Calculated properties

Zr2N2O in P1
functional: PBE
atomic volume: 13.0 Å3/atom

HfAgGa2 in P4/mmm, (001) plane strained biaxially by -1.5%
functional: r2SCAN
atomic volume: 16.8 Å3/atom

GaAlNAs in P3m1, -1.2% strain applied along the [11-20] axis
functional: PBEsol
atomic volume: 16.0 Å3/atom

ZrAg5Sn2 in Pmm2, (100) plane strained biaxially by -1%
functional: PBEsol
atomic volume: 18.6 Å3/atom